Crystal & Space group & Case & Theory & Remark & Energy relative to the ferromagnetic start [meV per Co atom] \\
\hline
CoGeO3 & C2/c & no spin & LDA & doubtful: it includes the strain energy of another functional's geometry & 42.45 \\
Co$_3$Pd & C2/m, No. 12 & no spin & PBE & doubtful: it includes the strain energy of another functional's geometry & 373.3 \\
Co & Fm$\bar{3}$m, No. 225 & no spin & r2SCAN & doubtful: it includes the strain energy of another functional's geometry & 480.0 \\
Co2Si & Fm-3m & spins alternating (110) planes & LDA & doubtful: it includes the strain energy of another functional's geometry & 1.17 \\
LaYCo4P4 & C2/m & spins alternating (110) planes & WC & doubtful: it includes the strain energy of another functional's geometry & 49.51 \\
trirutile CoO$_6$Ta$_2$ & - & spins alternating (001) planes & PBEsol0 & doubtful: it includes the strain energy of another functional's geometry & 0.60 \\
CoLaO$_3$ & Imma, No. 74 & no spin & LDA (VWN) & doubtful: it includes the strain energy of another functional's geometry & -15.56 \\
L11 CoPt & R-3m & spins alternating (0001) planes & PBE & doubtful: it includes the strain energy of another functional's geometry & 97.52 \\
Co$_2$O$_4$Si & Fd$\bar{3}$m, No. 227 & spins alternating (001) planes & PBEsol & doubtful: it includes the strain energy of another functional's geometry & 182.7 \\
ordered Ta$_{0.5}$Nb$_{0.5}$Co$_2$ & P$\bar{6}$m2, No. 187 & no spin & r2SCAN & doubtful: it includes the strain energy of another functional's geometry & 59.31 \\